Calculated properties

At the r2SCAN level, BaCrN3 (Cmcm) shows a density of 5.05 g/cm³.

At the r2SCAN+rVV10 level, Al2Si2O9H4 (#9) shows a mean Bader charge (Al) of 2.60 e, a mean Bader charge (H) of 0.60 e, a mean Bader charge (Si) of 3.35 e and a mean Bader charge (O) of -1.59 e.

According to r2SCAN, the Sc-Ni-In compound Sc3NiIn5 (#189) has a wavelength (dip in reflectance) of 550 nm and a reflectance (dip in reflectance) of 47 %.

At the r2SCAN shifted to the HSE06 gap level, Sr2WO5 (strontium tungsten oxide) (#63) shows a refractive index at 589 nm (along a) of 1.99, a refractive index at 589 nm (along b) of 2.00 and a refractive index at 589 nm (along c) of 2.01.